First-principles data

r²SCAN run on tungsten carbide (WC) (P6̄m2, no. 187), (0001) facet, WC-type structure, 17.0 Å slab, relaxed in the 1×1 cell, cut between atomic planes 1.42 Å apart, with C outermost on one side and W on the other, on the side cut with W outermost, for the outermost W atom finished: outward displacement from the bulk site = -0.04 Å, lateral displacement from the bulk site = 0.00 Å, Bader charge = 0.70 e, shortest W-C distance = 2.159 Å
r²SCAN run on In-Ga-Zn oxide (amorphous, 1:2:1 metal atomic ratio), O atom (bonded to 3 Ga and 1 Zn; 3.45 Å from the defect) at an O vacancy holding one H (charge -1; as H on metal; the missing O was bonded to 3 Ga; nearest metals Ga at 1.4 Å, Zn at 2.0 Å, Ga at 2.3 Å, Zn at 3.0 Å and Ga at 3.2 Å) (remark: not checked against measurements; a learned potential made the glass; metals trap two of the electrons, and in HSE06 such forms are almost never as stable as charge +1; without the cell's charged background, about 0.2 eV higher per unit of positive charge; with the core hole its sign may differ) finished: initial-state O 1s binding-energy shift (relative to its element's mean in the defect-free film) = -0.12 eV, initial-state O 1s binding-energy shift (relative to the same atom without the defect) = -0.07 eV
HSE06 run on β-silicon nitride, substitutional bismuth on the silicon site, most favourable atomic arrangement for each defect charge (remark: the supercell may bias an open shell's anisotropy; not checked against measurements) finished: lowest principal value of the elastic dipole (positive if it expands the crystal) (charge -2, Fermi level at the valence band top) = 9.9 eV, middle principal value of the elastic dipole (positive if it expands the crystal) (charge -2, Fermi level at the valence band top) = 11.3 eV, highest principal value of the elastic dipole (positive if it expands the crystal) (charge -2, Fermi level at the valence band top) = 33.7 eV
r²SCAN with HSE06 band edges run on HfO2 (Pca21), Cu on Hf's site (remark: a further charge may be stable; the carriers may be the host's own; a charge may not be stable; this method missed its lab check) finished: highest stable charge = 4 e
DD-PBE0 run on one added water molecule (whole or as two hydroxyls) in amorphous In-Ga oxide (In:Ga = 1:1), at a site beside a void where it rests at charge 0 as two hydroxyls, with O bonded to In at 2.12 Å, In at 2.17 Å, and O bonded to Ga at 1.99 Å, Ga at 2.09 Å, In at 2.27 Å (remark: a learned potential made the glass; not checked against measurements, and a related check on crystals missed; one site in one model; includes a lasting rearrangement of the glass) finished: energy as two hydroxyls less that as the whole molecule = -0.06 eV
ωB97M(2)//PBE0-D3(BJ) run on gas-phase reaction Ge(NiPr2)4 → Ge(NHiPr)(NiPr2)3 + propene (remark: not checked against measurements) finished: reaction enthalpy at 298 K = 17.4 kJ/mol
rev-vdW-DF2 run on HF adsorbed on the Ir(211) surface precovered with 12.8 × 10^14 F atoms/cm², A = 1.09 nm² (remark: this method missed its lab check on clean surfaces; the layer rearranges into a higher form than its reference, and a lower one may exist; an adsorbed state may be short-lived) finished: adsorption energy (negative if bound) = -0.34 eV
r²SCAN+rVV10 run on InCl₃ on the Si(100)-(2×1):H surface, one H on every dimer atom, molecularly adsorbed at 0.85 per nm² (remark: not checked against measurements; counts from the monomer, though the vapour can be largely dimers; at best metastable, as a reacted form is lower in r2SCAN+rVV10) finished: adsorption energy (negative if bound) = -0.72 eV